First-principles data

Task: estimate the DFT (r2SCAN) result for Sc₉S₂ (Cmc2₁).
Answer: number of electrons per f.u. not assigned to any atom 0.39

Task: estimate the DFT (r2SCAN) result for MoNb₃ (P4/mmm).
Answer: heat of formation -0.05 eV atom⁻¹